DFT results

1. BaCo₂Si₂, (101)-oriented film, around 11 Å in thickness, indices relative to the ordered structure's axes, outermost Si exchanged for As: r2SCAN electronic density of states near the Fermi level (within about 0.2 eV) 0.321 states/eV per atom, spin polarisation in the vicinity of the Fermi level -24.27 %, maximum atom-resolved spin moment 1.198 Bohr magnetons
2. Ba₃Ti₂S₇ in I4/mmm, tetragonal: r2SCAN a-axis lattice constant 4.796 Å, lattice constant c 25.34 Å
3. ordered Hf₀.₅Zr₀.₂₅Ti₀.₂₅Te₂ in C2/m, monoclinic, freestanding sheet, 1-layer slab: rVV10 formation energy from the elements -0.62 eV per atom
4. NiCu₂Zn₃ in P4/mmm, tetragonal: PBEsol formation energy from the elements -0.15 eV per atom
5. Sc2MoAl3 in R-3m, neutral Sc-on-Al antisite, 24-atom cell, from the pure elements: r2SCAN formation enthalpy 1.71 eV
6. Ba₂RuO₂Se₂ in C2/m, monoclinic, (010) surface, t_film = 6.0 Å: r2SCAN avg. NN distance rNN 2.257 Å, film thickness (nucleus to nucleus) 4.499 Å, minimum atomic pair distance r_min 1.841 Å
7. Nb2Fe in I4/mmm, (100) surface, 6.2 Å film: HSE06 (remark: doubtful: it includes the strain energy of another functional's geometry) surface formation energy 2.39 J/m²
8. ordered Mg₀.₈Zn₀.₂Ag in P4/mmm, tetragonal, (110) surface, t_film = 9.2 Å: OFR2 (remark: doubtful: it includes the strain energy of another functional's geometry) surface formation energy 0.95 J/m²
9. ScPd₇Ge₂, (100)-oriented film, ca. 8 Å thick, in the ordered crystal's own setting: BEEF-vdW work function φ 4.70 eV
10. scheelite-type RbReO₄, W_Re center, 1 out of 8: r2SCAN calculated max. energy gap near EF 4.219 eV, calculated electronic gap between occupied and empty levels 0.211 eV
11. SrIrZnO₅ in C2/c, monoclinic, neutral Ir_Zn center, supercell of 32 atoms: r2SCAN (remark: doubtful) electronic density of states near the Fermi level (within about 0.4 eV) 0.329 states/eV per atom, spin polarisation in the vicinity of the Fermi level -40.95 %, total spin moment per cell 7.012 Bohr magnetons, maximum atom-resolved spin moment 0.977 Bohr magnetons
12. Ti₃Cu₂Al₄ in C2/m, monoclinic, (110) surface, t_film = 11.2 Å: HSE06 electronic density of states near the Fermi level (within about 0.2 eV) 0.460 states/eV per atom
13. Zr₄NbN₄ in I4/m, tetragonal, (100) surface, t_film = 10.6 Å: HSEsol electronic density of states near the Fermi level (within about 0.2 eV) 0.261 states/eV per atom
14. MoReS3Se in Cm, sheet, 1 layer: optB88-vdW (remark: doubtful: it includes the strain energy of another functional's geometry) formation energy from the elements -0.59 eV per atom
15. Cs2CuMnI5Cl in Fmm2: r2SCAN+rVV10 (remark: doubtful) average electron effective mass 0.43 m_e
16. AuNi₅Se₈ in F4̄3m, cubic, neutral V_Se center (next to 1 Au and 3 Ni), pure-element reservoirs, 28-atom supercell: TM (remark: doubtful: it includes the strain energy of another functional's geometry) formation enthalpy 1.37 eV
17. Ca₃Ni₄Sn₄ in I4̄3m, cubic: BEEF-vdW electronic density of states near the Fermi level (within about 0.4 eV) 0.630 states/eV per atom
18. HfFe₄Ge₂ in P4₂/mnm, tetragonal, neutral V_Ge center, supercell of 28 atoms: r2SCAN average outward displacement of the defect's nearest neighbors -0.240 Å, max. displacement of host atoms 0.549 Å
19. Sn₂Ge₂RuP₄ in P1, triclinic: MS-PBEl mh* (harmonic average over directions) 1.315 m_e
20. LaH₂I in P3̄m1, trigonal, freestanding sheet, 1-layer slab: r2SCAN+D3(BJ) average electron effective mass 1.38 m_e
21. NbSe2IBr in P-1: r2SCAN+rVV10 average volume per atom 28.0 Å3/atom
22. Y₂Sc₂In₃N₇ in C2/m, monoclinic, neutral V_Sc center, pure-element reservoirs, 42-atom supercell: PBEsol (remark: doubtful) formation enthalpy 9.59 eV
23. Ti₄CO₃ in Pm3̄m, cubic: r2SCAN electronic density of states near the Fermi level (within about 0.4 eV) 0.567 states/eV per atom
24. Ba2HoNbO6 in Fm-3m, (110) surface, 5.9 Å film: PBEsol IP 4.33 eV